With r2SCAN+rVV10, we obtain for PbHfF<sub>8</sub> (Amm2, #38) a total magnetic moment per atom of 0.00 μ_B/atom. Calculations on Si: the Si(001) surface with 2 C and 1 O added, structure 62cd98 with r²SCAN yield an E − E<sub>initial</sub> of -1.44 eV.